{"compound": "MgZnSe2", "space_group": "Cm", "method": "HSE06", "E − E(Pmc21 ordering) [meV/atom]": 4.068}
{"compound": "Ca2Mg2SiGe", "space_group": "Cm", "method": "HSE06", "E − E(Pmc21 ordering) [meV/atom]": 0.049}